With r2SCAN+rVV10//rev-vdW-DF2, we obtain for Ni(tmeda)Cl2* + AlH(CH3)2* -> Ni(tmeda)Cl* + AlH(CH3)2Cl* on the Al-terminated (10-11) surface of Ni2Al3 (tmeda: tetramethylethylenediamine) (remark: this method puts whole depositions too far uphill) a surface reaction energy ΔE, each adsorbate in its own cell of -0.52 eV. Calculations on a Zn atom (bonded to 4 O at 1.94 to 2.03 Å) in amorphous In-Zn oxide (In:Zn = 1:5) (defect-free, quenched sample 3) with HSE06 on r2SCAN geometries (remark: such values missed their lab check; a learned potential made the glass) yield a ⁶⁷Zn NMR quadrupolar coupling parameter C_Q of 11.1 MHz.